ordered Sn0.125Ge0.125Si0.75 in Cm
functional: r2SCAN0
theoretical band gap: 1.49 eV

tungsten telluride in R3m
functional: RPBE
theoretical band gap: 0.93 eV
measured: WTe2 (1T', 6-layer polytype): band gap 0.06 eV (quantum spin Hall monolayer on bilayer graphene/6H-SiC, ARPES)

CaSnCl4 in P4/nmm, at 3 GPa
functional: HSE06@PBE
theoretical band gap: 3.61 eV

lutetium orthoaluminate in Imma
functional: PBE0@PBE
theoretical band gap: 7.11 eV